First-principles data

* V2Rh3 in Immm: DFT (PBEsol) (remark: without LO-TO splitting) highest-frequency Γ mode without LO–TO splitting 262 1/cm
* Ti2Ru4PtAl3 in R3m: PET-OMat-S (machine-learned potential) (remark: without LO-TO splitting) highest-frequency Γ mode without LO–TO splitting 320 1/cm
* Pd2In in C2/m: PET-OMAD-S (machine-learned potential) (remark: without LO-TO splitting) highest-frequency Γ mode without LO–TO splitting 197 1/cm
* Mg2SeTe in R-3m: MACE-MPA-0 (machine-learned potential) (remark: without LO-TO splitting) highest-frequency Γ mode without LO–TO splitting 278 1/cm
* CuGe2P3 in Imm2: DFT (PBEsol) (remark: without LO-TO splitting) highest-frequency Γ mode without LO–TO splitting 394 1/cm
* HfZr2Zn3 in P4/mmm: PET-OMat-S (machine-learned potential) (remark: without LO-TO splitting) highest-frequency Γ mode without LO–TO splitting 190 1/cm
* V2W5 in C2/m: MACE-MPA-0 (machine-learned potential) (remark: without LO-TO splitting) highest-frequency Γ mode without LO–TO splitting 279 1/cm
* Zr5Mo in P4/mmm: DFT (PBEsol) (remark: without LO-TO splitting) highest-frequency Γ mode without LO–TO splitting 192 1/cm
* AlB2P2As in I-4m2: PET-OMAD-S+D3(BJ) (machine-learned potential) (remark: without LO-TO splitting) highest-frequency Γ mode without LO–TO splitting 701 1/cm
* MgHf2In3 in Cmmm: PET-OMAD-S (machine-learned potential) (remark: without LO-TO splitting) highest-frequency Γ mode without LO–TO splitting 234 1/cm
* Ag2AlF5 in Immm: DFT (PBEsol) (remark: without LO-TO splitting) highest-frequency Γ mode without LO–TO splitting 578 1/cm
* NbPt6Ni2 in C2/m: MACE-MPA-0 (machine-learned potential) (remark: without LO-TO splitting) highest-frequency Γ mode without LO–TO splitting 207 1/cm